DFT results

Sr7AgRu8F48 in P-1 / DFT-r2SCAN / mass density 4.93 g/cm3 / energy relative to competing phases 4 meV per atom / E_coh 4.43 eV/atom
CuIn5S8 in F-43m, neutral S vacancy, S-rich / r²SCAN+rVV10 / defect formation enthalpy ΔHf 2.19 eV
Ba4Fe4O11(111) slab in Amm2 / DFT-r2SCAN / surface energy γ 0.70 J m-2
Hf2Pd2Au in Cmcm / DFT-r2SCAN / calculated bandgap energy 0.00 eV
La2ZnPtO6 in P21/c / DFT-HSE06 / ΔEf -2.30 eV/atom
Dy3GaO6 in Cmc21 / DFT-r2SCAN / ΔEf -3.49 eV/atom
Sr3(BO3)2 (strontium orthoborate) in R-3c / r²SCAN+rVV10 / mass density 4.33 g/cm3 / energy relative to competing phases -87 meV per atom / E_coh 6.38 eV/atom
cubic barium difluoride in Fm-3m / r²SCAN+U ΔSCF, scaled to measurement / estimated position of the lowest-energy 4f–5d absorption of trivalent cerium 4.22 eV